DFT results

## Ge•(Si₂Ge) dangling bond near the relaxed Si0.75Ge0.25(001)/SiO2 boundary, at a depth of 0.9 Å in the Si0.75Ge0.25 from interface 1
TASK results
remark: one site in one model; one charge is only metastable; the same calculation in HSE06 failed its lab check on Si and SiC
ε(+1/0) − E_VBM, Si0.75Ge0.25: -0.62 eV

## V_Si near the interface of Si0.75Ge0.25 grown pseudomorphically on Si(001), d = 3.4 Å from interface 1 into Si0.75Ge0.25, NN: 4 Si
TASK results
remark: one site in one model; a nearby site is lower; a lower state of another sort isn't counted; the same calculation in HSE06 missed its lab check
ε(0/-2) − E_VBM, Si0.75Ge0.25: 0.22 eV

## Si dangling bond (backed by one Ge, one O and one Si) with added O near the interface of HfO2/SiO2 on Si0.75Ge0.25(001) strained to Si, 0.6 Å into the Si0.75Ge0.25 from interface 1, its upper (001) face against SiO2
TASK results
remark: one site in one model; a lower structure may be missing; the passivant also bonds to other atoms; the defect moves or rebonds away from this site; the same calculation in HSE06 missed its lab check
ε(+1/-1) − E_VBM, Si0.75Ge0.25: 0.07 eV